At the PBE level, YCd4PO4 (space group P4/mmm) shows a total DOS at the Fermi energy of 0.015 states/eV per atom, a G_VRH of 35.31 GPa, a VRH Young's modulus of 93.31 GPa, a stiffness matrix element C11 of 149.2 GPa, a stiffness matrix element C12 of 86.53 GPa and a stiffness matrix element C13 of 46.77 GPa. At the GFN1-xTB (tight binding) level, SnC7 (space group #8) (remark: doubtful: it relaxed to a cell whose proportions differ from the given one's by over 8%) shows a bulk modulus K of 142 GPa.